Within r2SCAN meta-GGA, ordered Zn₀.₅Hg₀.₅Se (space group P3m1, #156) (lattice parameters set to CdHgSe₂ values) is found to have a calculated Eg of 0.0 eV.
Within rev-vdW-DF2, WC-type RuB (+1.2% isotropic strain within the (112̄0) plane) is found to have a calculated Eg of 0.0 eV.